Simulation summary

We ran r2SCAN with HSE06 band edges on the point defect La_Ba in Ba₂Nb₂O₇ [Cmc2₁] (4a site at (0, 0.2, 0.43)) (remark: further charges may be stable) and found that its unpaired-spin count for q = +1 is 0.00 and its unpaired-spin count for q = 0 is 1.
We ran r2SCAN with HSE06 band edges on Eu on Ga's site in Ga3Al2P3S3 [Pmm2] (site 2h at 0.5 0.17 0.49, in the growth that favours it most) and found that its ΔE_f(q = +1) with the Fermi energy at the VBM is 2.64 eV, its ΔE_f(q = 0) with the Fermi energy at the VBM is 3.06 eV and its ΔE_f(q = -1) with the Fermi energy at the VBM is 4.22 eV.
We ran r2SCAN+rVV10 on a (100)-oriented surface of Cd₄Te₃S [Pmn2₁] (outermost layer Cd, subsurface 2 Te, from the bulk band edges) and found that its EA is 4.38 eV.
We ran r2SCAN with HSE06 band edges on S vacancy in BaBiBS4 [C2/m] (site 4i at 0.34 0 0.95) and found that its (2+/0) CTL above the VBM is 1.74 eV, its (2+/0) CTL below the CBM is 1.05 eV, its (0/2-) CTL above the VBM is 1.76 eV and its (0/2-) CTL below the CBM is 1.02 eV.
We ran r2SCAN with HSE06 band edges on the point defect v_Li in beta-lithium phosphate (2a site, fractional coordinates 0, 0.16, 0, growth limit where the defect forms most readily) (remark: further charges may be stable) and found that its energy of defect formation with the Fermi level at the gap centre is -0.48 eV.
When a (101)-oriented surface of Cu₂MgSiTe₄ [I4̄2m] (outermost layer a half-occupied layer of Mg, subsurface Te, from the bulk band edges) is calculated with r2SCAN+rVV10, the EA is 4.04 eV.
We ran r2SCAN with HSE06 band edges on the point defect Yᵢ in NaYRuH₆ [F4̄3m] (Δμ at the growth limit of lowest defect ΔH_f) (remark: further charges may be stable) and found that its ΔE_f(q = +3) with the Fermi energy at the VBM is -6.65 eV.
We ran r2SCAN+rVV10 on FeTaSe₄ [P2/m] and found that its exfoliation energy is 22.3 meV Å⁻², its energy cost per atom of exfoliating a layer is 82 meV per atom, its monolayer DOS at E_F is 0.25 per eV per atom, its VB–CB overlap (monolayer) is 0.18 eV and its single-layer work function Φ is 5.44 eV.